{"formula": "monoclinic ordered Mo₀.₂₅W₀.₇₅SSe", "sg": "Pm, No. 6", "xc": "B3PW91", "onset of strong absorption (10 per μm) [eV]": 2.736, "reflectance at 589 nm [%]": 32.13, "refractive index at 589 nm": 3.617, "extinction coefficient at 589 nm": 0.000, "refractive index at 193 nm": 2.732, "extinction coefficient at 193 nm": 2.267}
{"formula": "monoclinic ordered Zr₀.₇₅Ti₀.₂₅O₂", "sg": "Pm, No. 6", "xc": "TASK", "onset of strong absorption (10 per μm) [eV]": 4.258, "reflectance at 589 nm [%]": 12.09, "refractive index at 589 nm": 2.066, "extinction coefficient at 589 nm": 0.000, "refractive index at 193 nm": 2.440, "extinction coefficient at 193 nm": 0.844}
{"formula": "monoclinic CdAl₄As₄Se", "sg": "Cm, No. 8", "xc": "PBEsol", "onset of strong absorption (10 per μm) [eV]": 2.489, "reflectance at 589 nm [%]": 33.98, "refractive index at 589 nm": 3.780, "extinction coefficient at 589 nm": 0.230, "refractive index at 193 nm": 1.281, "extinction coefficient at 193 nm": 2.452}
{"formula": "rhombohedral CuNO₃", "sg": "R3̄c, No. 167", "case": "Ag replacing Cu, 1 in 8", "xc": "PBEsol", "onset of strong absorption (10 per μm) [eV]": 0.908, "reflectance at 589 nm [%]": 42.98, "refractive index at 589 nm": 1.588, "extinction coefficient at 589 nm": 2.107, "refractive index at 193 nm": 1.521, "extinction coefficient at 193 nm": 0.704}
{"formula": "trigonal SiC", "sg": "P3m1, No. 156", "xc": "PBEsol", "onset of strong absorption (10 per μm) [eV]": 4.465, "reflectance at 589 nm [%]": 23.00, "refractive index at 589 nm": 2.843, "extinction coefficient at 589 nm": 0.000, "refractive index at 193 nm": 4.040, "extinction coefficient at 193 nm": 2.082, "observed": "SiC (hexagonal (moissanite), P63mc): refractive index 2.65 (single crystal)"}
{"formula": "BaSrAgSb", "sg": "F-43m", "xc": "PBEsol", "onset of strong absorption (10 per μm) [eV]": 0.474, "reflectance at 589 nm [%]": 39.16, "refractive index at 589 nm": 3.384, "extinction coefficient at 589 nm": 1.740, "refractive index at 193 nm": 0.933, "extinction coefficient at 193 nm": 1.625}
{"formula": "BiSb3O2S4", "sg": "Cm", "xc": "HSE06", "onset of strong absorption (10 per μm) [eV]": 2.417, "reflectance at 589 nm [%]": 32.88, "refractive index at 589 nm": 3.673, "extinction coefficient at 589 nm": 0.232, "refractive index at 193 nm": 1.554, "extinction coefficient at 193 nm": 2.193}
{"formula": "monoclinic Cu₄Al₂InBS₈", "sg": "C2, No. 5", "xc": "PBEsol", "onset of strong absorption (10 per μm) [eV]": 2.383, "reflectance at 589 nm [%]": 28.60, "refractive index at 589 nm": 3.283, "extinction coefficient at 589 nm": 0.220, "refractive index at 193 nm": 2.507, "extinction coefficient at 193 nm": 1.966}
{"formula": "Sc2SiGeO7", "sg": "Imma", "xc": "r2SCAN", "onset of strong absorption (10 per μm) [eV]": 5.156, "reflectance at 589 nm [%]": 12.49, "refractive index at 589 nm": 2.093, "extinction coefficient at 589 nm": 0.000, "refractive index at 193 nm": 2.458, "extinction coefficient at 193 nm": 1.006}
{"formula": "chalcopyrite CdGeP₂", "xc": "r2SCAN+rVV10", "onset of strong absorption (10 per μm) [eV]": 2.097, "reflectance at 589 nm [%]": 40.66, "refractive index at 589 nm": 4.463, "extinction coefficient at 589 nm": 0.490, "refractive index at 193 nm": 1.519, "extinction coefficient at 193 nm": 2.465, "observed": "refractive index 3.15 (chalcopyrite, at 10600 nm)"}
{"formula": "orthorhombic YCuSnS₃", "sg": "Ama2, No. 40", "xc": "SOGGA11", "onset of strong absorption (10 per μm) [eV]": 2.242, "reflectance at 589 nm [%]": 35.99, "refractive index at 589 nm": 3.981, "extinction coefficient at 589 nm": 0.262, "refractive index at 193 nm": 1.630, "extinction coefficient at 193 nm": 2.013}
{"formula": "tetragonal GaAl₅As₆", "sg": "P4̄m2, No. 115", "case": "neutral As-on-Al antisite defect (site 1 of 3), 48-atom cell", "xc": "mTASK", "onset of strong absorption (10 per μm) [eV]": 3.455, "reflectance at 589 nm [%]": 22.26, "refractive index at 589 nm": 2.780, "extinction coefficient at 589 nm": 0.124, "refractive index at 193 nm": 2.186, "extinction coefficient at 193 nm": 2.923}
{"formula": "rhombohedral Sr₃TaNbO₈", "sg": "R3m, No. 160", "xc": "r2SCAN", "onset of strong absorption (10 per μm) [eV]": 5.710, "reflectance at 589 nm [%]": 10.58, "refractive index at 589 nm": 1.964, "extinction coefficient at 589 nm": 0.000, "refractive index at 193 nm": 2.573}
{"formula": "perovskite LaLuO₃", "xc": "PBEsol", "onset of strong absorption (10 per μm) [eV]": 4.534, "reflectance at 589 nm [%]": 15.43, "refractive index at 589 nm": 2.294, "extinction coefficient at 589 nm": 0.000, "refractive index at 193 nm": 2.806, "extinction coefficient at 193 nm": 1.007}
{"formula": "monoclinic ordered Ga₀.₂Al₀.₈As₀.₄Sb₀.₆", "sg": "Cm, No. 8", "xc": "revTPSS", "onset of strong absorption (10 per μm) [eV]": 2.130, "reflectance at 589 nm [%]": 37.88, "refractive index at 589 nm": 4.151, "extinction coefficient at 589 nm": 0.446, "refractive index at 193 nm": 0.911, "extinction coefficient at 193 nm": 2.346}
{"formula": "rhombohedral Sn₂BiSbSe₆", "sg": "R3, No. 146", "xc": "r2SCAN+rVV10", "onset of strong absorption (10 per μm) [eV]": 1.382, "reflectance at 589 nm [%]": 41.94, "refractive index at 589 nm": 4.280, "extinction coefficient at 589 nm": 1.269, "refractive index at 193 nm": 1.435, "extinction coefficient at 193 nm": 1.800}